Calculated properties

When perovskite CaTiO3 with 4 Hf for Ti in 8 formula units (one quasi-random cell, stress-free, space group P1, pseudocubic axes a ≤ b ≤ c) is calculated with LDA (remark: the same calculation in PBEsol on the r2SCAN+rVV10 structure missed its lab check), the high-frequency dielectric constant along a is 5.11, the optical dielectric constant along the b axis is 5.17 and the high-frequency dielectric constant along c is 5.16. We ran harmonic transition-state theory on optB88-vdW//rev-vdW-DF2 on the reaction CHCO* → CH* + CO* on Rh(111) (remark: the same calculation in rev-vdW-DF2 missed its lab check on barriers) and found that its log10 k_fwd (s⁻¹) at 200 °C is 10.1, its log10 k_fwd (s⁻¹) at 300 °C is 10.6, its log10 k_fwd (s⁻¹) at 400 °C is 11.0 and its log10 of the reverse reaction rate per site in s⁻¹ at unit coverages and 300 °C is 0.6. We ran DLPNO-CCSD(T)/CBS//B3LYP-D4 plus ωB97M-V/SMD solvation on the breaking of the P-F bond on acid hydrolysis of the [PH(O)2-F]⁻ anion by H3O⁺ in water (3 extra explicit H2O, [etchant] = 1 M, associative pathway) (remark: this method missed its lab check; the change with temperature is unreliable; probably too high, as the hydronium must stay beside the bond) and found that its log10 of the pseudo-first-order Eyring rate constant per bond in s⁻¹ at 80 °C and 1 mol/L etchant is -2.8 and its log10 of the pseudo-first-order Eyring rate constant per bond in s⁻¹ at 160 °C and 1 mol/L etchant is -1.7. When the reaction OH* + iPrOH → OiPr* + H2O (iPrOH = isopropanol) on OH-terminated amorphous SiO2 (4.1 OH nm⁻²) (1.45 nm² slab cell, gas phase at 10 Pa) is calculated with transition-state theory on HSE06-D3(BJ)//r²SCAN+rVV10 (remark: r2SCAN+rVV10 missed its lab check on sticking probabilities; one patch of a glass that a learned potential made; the slab has a lower form), the log10(r_net / s⁻¹) per site at 150 °C, competing reactions neglected is -6.9, the log10(r_net / s⁻¹) per site at 250 °C, competing reactions neglected is -5.8, the log10(r_net / s⁻¹) per site at 350 °C, competing reactions neglected is -5.1 and the log10(r_net / s⁻¹) per site at 450 °C, competing reactions neglected is -4.6. When N,N-dimethylaniline adsorbed on amorphous Si3N4 with 4.3 NH2 and 4.3 NH per nm² (1.16 nm² cell, gas at 10 Pa) is calculated with transition-state theory on optB88-vdW//r²SCAN+rVV10 (remark: not checked against measurements; one patch of a glass that a learned potential made; the reference surface relaxed to a lower form; the slab has a lower form), the log10 θ_mol,eq (fractional, non-reactive) at 250 °C is -5.3. We ran a collision-limit estimate on CCSD(T)//PBE0-D3(BJ) with Lindemann falloff on the gas-phase reaction Al(C2H5)F2 → Al(C2H5)F + F (remark: not checked against measurements) and found that its log10 of the upper-bound first-order rate constant (s⁻¹) at 300 °C under 100 Pa of N2 is -43.1. When the ligand transfer O* + BF3 → O-BF2* + F*, which hands F to a top Hf atom (originally bonded to 6 O) on bare monoclinic HfO2(-111) (1.31 nm² cell) is calculated with ωB97M-V//r²SCAN+rVV10 (remark: not checked against measurements; a higher saddle may lie on the way; the saddle covers only a later part of the step), the E_a from the adsorbed state is 0.45 eV and the saddle-point energy relative to the separated reactants is -2.17 eV. When the reaction IrCl(CO)2* → Ir(CO)2* + Cl* on Al/Ir-terminated IrAl(110) is calculated with RPBE//rev-vdW-DF2, the activation barrier relative to the adsorbed reactant is 0.45 eV.